FeScSi2O7 in C2
functional: r2SCAN+U
net spin moment: 0.00 μB per atom

CoO in No. 194
functional: r2SCAN+U
largest site-resolved magnetic moment: 2.57 Bohr magnetons
saturation magnetic polarisation Js: 0.00 T
min(E_non-FM) − EFM: -81 meV per magnetic atom
observed: CoO (NaCl type): ordered moment = 3.8 μB (for Co, low temperature, type 2 structure, moment 11.5 deg from [001], neutron diffraction)

CsLaTe2 in R-3m
functional: r²SCAN
E_form: -1.77 eV per atom

K3LuCl6 in R3
functional: GGA-PBE
theoretical density: 2.52 g/cm^3
energy relative to competing phases: 8 meV/atom
crystal binding energy relative to isolated atoms: 3.69 eV per atom